DFT results

Cs$_{11}$NaMg$_2$Ge$_{16}$ in P2$_1$, no. 4 | DFT-r2SCAN | net magnetic moment μ 0.00 μB per atom
KHf$_{20}$HTe$_8$ in Pm, no. 6 | r2SCAN+rVV10 | net magnetic moment μ 0.00 μB per atom